r²SCAN gives Fe₂AlSi [Fm-3m, #225] a mean combined spin moment of each Fe atom and the polarization it induces of 0.17 μ_B. r²SCAN predicts that BaAgIn₂ [R3m, #160] has an average volume per atom of 31 Å³/atom. r²SCAN predicts that Mg₈ZnN₆ [P6₃/mcm, #193] has a shear elastic modulus of 78.6 GPa, a Young's modulus of 194 GPa, a Poisson ratio of 0.23, a density of 3.07 g/cm^3, a bulk modulus under hydrostatic loading of 120 GPa and a universal anisotropy of 0.12. r²SCAN predicts that Sc₃Ni₅Ga₆ [Pmmn, #59] has an enthalpy of formation of -0.6 eV per atom.